Computed values

compound	system	theory	remark	result
initially clean Cu(111) with 6.1 H atoms added per nm²	recoil ejection of Cu from the surface, kick along the outward normal to the Cu atom, which has 9 Cu-Cu and 2 Cu-H bonds to the surface and lies 0.94 Å below the highest atom, 0.66 nm² cell at 0 K, one trajectory after a recoil of 5.279 eV, the departing fragment being the kicked atoms with any ligands that hung on them, less any that have broken away	r2SCAN molecular dynamics	-	force pulling the departing fragment back (at 13.99 fs) 0.60 eV/Å; force pulling the departing fragment back (at 27.19 fs) 1.17 eV/Å; force pulling the departing fragment back (at 40.39 fs) 1.75 eV/Å; force pulling the departing fragment back (at 55.79 fs) 1.89 eV/Å; force pulling the departing fragment back (at 73.39 fs) 2.15 eV/Å; force pulling the departing fragment back (at 99.79 fs) 1.93 eV/Å
N2H4 on m-HfO2(-111) bearing 2.3 singly coordinated OH, 2.3 bridging OH and 2.3 molecular H2O per nm²	coverage 0.76 per nm², intact	rev-vdW-DF2//r2SCAN+rVV10	not checked against measurements	adsorption energy (negative if bound) -1.34 eV